Computed values

We ran PBEsol ΔSCF on r2SCAN geometries on C on O's site next to a vacancy of O in monoclinic ZrO2 (P21/c) (charge -2, on the O site with 4 Zr at 2.15 to 2.27 Å, atom: Zr with 5 O at 2.09 to 2.26 Å and 1 C at 2.14 Å, 2.1 Å from the defect) (remark: such values missed their lab check, which had only other elements) and found that its core-level Zr 3d binding-energy shift (relative to the perfect crystal) is -1.93 eV. We ran PBEsol ΔSCF on HSE06 geometries on a Zr atom (bonded to 6 O at 2.00 to 2.73 Å; 1.8 Å from the defect's centre; 1.3 Å into the orthorhombic Hf0.5Zr0.5O2 from the interface) at an O vacancy (charge 0; 0.4 Å into the orthorhombic Hf0.5Zr0.5O2 from the interface) in a stack of o-Hf0.5Zr0.5O2(100) on a-SiO2 (remark: atoms' shifts narrowly missed their lab check; one small model of the interface; the alloy is an ordered stand-in) and found that its core-level Zr 3d binding-energy shift (relative to the mean line inside the orthorhombic Hf0.5Zr0.5O2 without the defect) is -1.45 eV, its initial-state part of the Zr 3d shift (relative to the mean line inside the orthorhombic Hf0.5Zr0.5O2 without the defect) is -0.98 eV and its final-state (screening) part of the Zr 3d shift (relative to the mean line inside the orthorhombic Hf0.5Zr0.5O2 without the defect) is -0.47 eV. When the W_Hf–O_i pair in Hf1 O4 Zr1 (#7) (polar orthorhombic phase, Hf and Zr in alternate (001) planes, charge 0, on the O site with 2 Hf at 2.04 to 2.13 Å and 1 Zr at 2.17 Å, atom: Zr with 8 O at 2.01 to 2.39 Å, 2.4 Å from the defect) is calculated with PBEsol ΔSCF on r2SCAN geometries (remark: such values missed their lab check, which had only other elements), the core-level Zr 3d binding-energy shift (relative to the perfect crystal) is -0.15 eV. When the F_O–Zr_Si pair in α-quartz SiO2 (charge -1, atom: Zr with 3 O at 1.96 to 2.01 Å and 1 F at 1.99 Å, part of the defect) is calculated with HSE06 ΔSCF on r2SCAN geometries (remark: such values missed their lab check, which had only other elements), the core-level Zr 3d binding-energy shift (relative to Zr on Si's site at charge 0) is -1.69 eV. When a Zr atom (bonded to 7 O at 2.02 to 2.28 Å; 3.0 Å from the defect's centre; 3.2 Å into the amorphous ZrO2 from the interface) at an O vacancy (charge +2; 1.7 Å into the amorphous ZrO2 from the interface) in a stack of amorphous ZrO2/amorphous Al2O3 heterostructure is calculated with HSE06 ΔSCF (remark: atoms' shifts narrowly missed their lab check; one small model of the interface; includes a wider rearrangement of the stack), the core-level Zr 3d binding-energy shift (relative to the mean line inside the amorphous ZrO2 without the defect) is 0.54 eV.